Computed values

## CoNi5 (P4/mmm), (110) surface, 6.9 Å film
PBEsol results
mean nearest-neighbour distance: 2.390 Å
extent of the slab's atomic coordinates along the surface normal: 5.097 Å
minimum atomic pair distance r$_{min}$: 2.364 Å